Compound  Space group  System  Theory  Remark  Result
LuNi2Ge2  I4/mmm  averaged over orientations, single crystal with fully diffuse surfaces  PBEsol + a Boltzmann size-effect model  not checked against measurements; its bulk resistivity comes from a calculation that missed its lab check  film resistivity ρ at t = 5 nm, T = 295 K 37.1 μΩ cm; film resistivity ρ at t = 10 nm, T = 295 K 31.2 μΩ cm; film resistivity ρ at t = 20 nm, T = 295 K 28.1 μΩ cm; film resistivity ρ at t = 50 nm, T = 295 K 26.4 μΩ cm
tetragonal (P42/nmc) HfO2 with Y on 3.12% of the cation sites and Ta on 3.12% of the cation sites  -  stress-free, one quasi-random Hf30YTaO64 cell  r2SCAN+rVV10  the cell is held, and may deform if free  average Born effective charge of Y 3.98 e; average Born effective charge of Hf 5.27 e; average Born effective charge of Ta 6.07 e; average Born effective charge of O -2.63 e
alpha-quartz SiO2  P3221  interstitial C, charge +1, spin 1/2, about C1 symmetry  DD-PBE0 on HSE06 geometries  a lower, rearranged state exists  N↑ − N↓ summed over all C atoms 0.20 electrons; N↑ − N↓ summed over all O atoms 0.60 electrons; N↑ − N↓ summed over all Si atoms 0.20 electrons
gaseous MoI4  -  -  PBE0-D3(BJ)  -  permanent dipole moment 0.00 D; E_HOMO -6.75 eV; computed ΔE_HOMO-LUMO 3.11 eV; E_ZPVE 7.3 kJ/mol; standard molar entropy at 298 K 429 J/(mol K); harmonic frequency of the mode with the highest IR intensity 267 cm⁻¹
LaF3(0001) surface  -  reaction La* + 3 F* + 3 H(Me2amd)(g) → La vacancy + La(Me2amd)3(g) + 3 HF(g) (Me2amd = N,N'-dimethylacetamidinate) at a top La atom (originally bonded to 9 F), in-plane supercell area: 1.33 nm2  rev-vdW-DF2//r2SCAN+rVV10  r2SCAN+rVV10 missed its lab check on which materials etch  ΔE_overall per atom removed 7.16 eV
first intermediate in the aqueous cleavage of the Si-O bond of SiF3-OPO(OH)2 (a cluster model of phosphosilicate glass) by acid hydrolysis with H3O⁺  -  3 further explicit waters, etchant at 1 mol/L, associative path; at this point: adduct  B3LYP-D4/C-PCM  -  Si–O_LG distance (LG: leaving group) 1.663 Å
Pt in place of one Rh atom 4.0 Å below the Rh(110) surface  -  -  BEEF-vdW on rescaled rev-vdW-DF2 geometries  the same calculation in rev-vdW-DF2 missed its lab check on pure metals  E_f(Pt_Rh) with respect to solid Pt and Rh -0.02 eV; ΔE_seg (this site minus the equivalent site at 5.2 Å depth) 0.00 eV
O vacancy with added H near the interface of amorphous Al2O3 on β-Ga2O3(-201)  -  in the amorphous Al2O3, 1.1 Å away from interface 1  DFT-HSE06  one site in one model; not checked against measurements  binding energy with respect to atomic H (positive = exothermic binding), q = +1 → +1 3.73 eV; binding energy (positive if bound) relative to a free H atom (Fermi level at the CBM of β-Ga2O3) 2.85 eV
LaCu2 intermetallic  P6/mmm  -  r2SCAN + SOC  not checked against measurements  resistivity–mean free path product for transport along a, constant-λ approximation 10.0 ×10⁻¹⁶ Ω m²; product of bulk resistivity and electron mean free path for current along c, with constant mean free path 15.6 ×10⁻¹⁶ Ω m²; (ρ₀λ)_avg, average over transport directions, constant mean free path 11.4 ×10⁻¹⁶ Ω m²
4H-SiC  -  defect pair of Ti substituting for Si and a C self-interstitial, 4H polytype, charge 0, Cs symmetry, local vibrational mode: the highest of 3, mainly a stretch of C-C  DFT-r2SCAN  -  mode frequency (harmonic) 1559 cm⁻¹; harmonic wavenumber ν̃ with the defect's carbon-12 atom replaced by carbon-13 1525 cm⁻¹; harmonic wavenumber for ¹²C → ¹³C substitution at a site 1.34 Å from the C atom of the defect 1535 cm⁻¹
amorphous In-Ga-Zn oxide (In:Ga:Zn = 2:1:2)  -  Ga atom (bonded to 4 O; 3.67 Å from the defect) at an O vacancy (charge 0; the missing O was bonded to 1 In, 1 Ga and 1 Zn; nearest metals Zn at 1.7 Å, In at 1.8 Å, Ga at 2.4 Å, Zn at 2.9 Å and In at 3.2 Å)  LAK on r2SCAN geometries  such values missed their lab check; a learned potential made the glass  ⁷¹Ga quadrupole coupling constant (C_Q) 18.3 MHz
gas-phase reaction SiMe3(CH2SiMe3) → SiMe3 + CH2SiMe3  -  -  a collision-limit estimate on CCSD(T)//PBE0-D3(BJ)  not checked against measurements  maximum possible log10 k∞ at 200 °C, k∞ in s⁻¹ -21.6; maximum possible log10 k∞ at 300 °C, k∞ in s⁻¹ -14.2; maximum possible log10 k∞ at 400 °C, k∞ in s⁻¹ -9.1
bare Cu(111)  -  ordered monolayer of the thiol C11H25NS (R-SH → RS* + ½ H2, R = 11-aminoundecyl), 4.55 molecules per nm², 1 per cell  optB88-vdW on rev-vdW-DF2 geometries  not checked against measurements; noisy by about 0.05 eV  substrate workfunction (WF) before SAM deposition 5.06 eV
hydrogen interstitial defect in amorphous In-Ga-Zn oxide of metal composition In:Ga:Zn = 1:1:2  -  Δμ = 0 relative to ½H2, EF = CBM, sample 6 with 162 atoms  DFT-r2SCAN  a learned potential made the glass; the activation energy is too high, to judge by measurements  E_f + Em (lowest formation energy, long-range migration barrier), q = +1 0.09 eV
L12 Al3Sc  -  r2SCAN-relaxed structure  DFT-r2SCAN  -  G/A (ballistic) across (001) 0.581 ×10¹⁵ S/m²; G/A (ballistic) across (110) 0.571 ×10¹⁵ S/m²; G/A (ballistic) across (111) 0.545 ×10¹⁵ S/m²
inward migration of atomic carbon at the (110) surface of tungsten  -  C coverage 1.8 × 10¹⁴ cm⁻², on-surface → subsurface (to 2.15 Å depth), lowest-energy site for each  BEEF-vdW on rescaled rev-vdW-DF2 geometries  -  overall energy barrier without zero-point correction 2.32 eV
B2H6 on an initially clean (110) surface of RuAl  -  molecular adsorption, coverage 1.00 nm⁻²  r2SCAN+rVV10  this method missed its lab check; at best metastable, as a reacted form is lower in r2SCAN+rVV10  adsorption energy, defined as E(adsorbate/surface) − E(surface) − E(free adsorbate) -0.69 eV
dissociative attachment process e + RhOF2 → O⁻ + RhF2 in the gas phase  -  -  PBE0-D3(BJ)//ωB97X-D3(BJ)  not checked against measurements  thermochemical reaction threshold ΔE(0 K) 1.66 eV
rhombohedral perovskite LaAlO3  -  F substituting for O, lowest-energy configuration for each charge state  DD-r2SCAN  rough, as the host's stress is far from linear; not checked against measurements  lowest eigenvalue of the elastic dipole tensor in charge state +1, with the Fermi level at the VBM (positive for lattice expansion) 0.5 eV; median eigenvalue of Pij for q = +1 and EF = Ev (positive = lattice expansion) 1.3 eV; P1 in the +1 charge state for EF = Ev (elastic dipole principal values ordered P1 ≥ P2 ≥ P3, positive for dilatation of the crystal) 1.3 eV
TiCuSi (titanium copper silicide)  Pnma  after r2SCAN structural relaxation, unit cell with b < a < c  DFT-r2SCAN  -  average Fermi velocity 2.65 ×10⁵ m/s
an extra Cu atom in hydrogenated amorphous silicon carbide (SiC:H) with 42% H  -  charge -1, Fermi level at mid-gap, mean over cells' lowest sites  HSE06 on r2SCAN geometries  not checked against measurements; the glass is a bond-switching model  insertion energy relative to an isolated Cu atom -1.19 eV
splitting of chemisorbed CH3CCH into adsorbed CH2CCH and a hydrogen adatom on Si-terminated NiSi2(111)  -  -  harmonic transition-state theory on optB88-vdW//rev-vdW-DF2  the same calculation in rev-vdW-DF2 missed its lab check on barriers  log10 kf(200 °C) in s⁻¹ 2.8; log10 kf(300 °C) in s⁻¹ 4.5; log10 kf(400 °C) in s⁻¹ 5.7; log10 of the backward rate constant in site⁻¹ s⁻¹ at 300 °C and unit coverages 7.6; log10 γ at 300 °C, γ = reaction probability per gas-surface collision 0.0
free pair of neutral nickel and iodine atoms  -  lowest-energy state found, separate α and β spatial orbitals  scalar-relativistic LDA  unlike r2SCAN's  number of excess majority-spin electrons at a distance of 0.35 Å 3
amorphous InGaZnO4 with a low mass density of 5.24 g cm⁻³  -  In atom (bonded to 4 O; 3.72 Å from the defect) at an O vacancy holding one H (charge +1; as H on metal; the missing O was bonded to 2 In, 1 Ga and 1 Zn; nearest metals Ga at 1.8 Å, Zn at 2.0 Å, In at 2.5 Å, In at 3.1 Å and In at 3.7 Å)  HSE06 on r2SCAN geometries  such values missed their lab check, which had only other elements; a learned potential made the glass; the sign means little, as η is near 1  ¹¹⁵In NMR quadrupolar coupling parameter C_Q -265 MHz